Calculations on an isolated slab with 8 metal-atom layers built from bulk ferroelectric Pca21 HfO2 in the (101) orientation (unpassivated film, in-plane lattice biaxially strained by +3%, c is the polar axis) with r2SCAN+rVV10 (remark: not checked against measurements; it may have no barrier to the lower form; only metastable; the k-mesh can miss a band edge) yield an ionisation energy (polarization's positive face) of 5.04 eV, an ionisation energy (polarization's negative face) of 6.49 eV, an electron affinity (polarization's positive face) of 1.77 eV, an electron affinity (polarization's negative face) of 3.22 eV and a calculated band gap (counting any surface states) of 3.27 eV.